Simulation summary

| compound | space group | system | method | theoretical band gap [eV] |
|---|---|---|---|---|
| TiWSi4 | F222 | - | PW91 | 0.00 |
| YLuSi2O7 | C2 | uniaxial strain ε = -1.6% along [001] | HSE06@PBE | 6.58 |